Computed values

Crystal  Space group  Theory  Shortest distance from Zr to another atom [Å]
N2 O1 Zr2  Pm, monoclinic  PBEsol  2.126
O2 Zr1  C2/m, monoclinic  r²SCAN  1.928
HfZrO4  P21/c  PBEsol  2.092
S2 Zr1  P2_1/c, monoclinic  PBE+D3(BJ)  2.503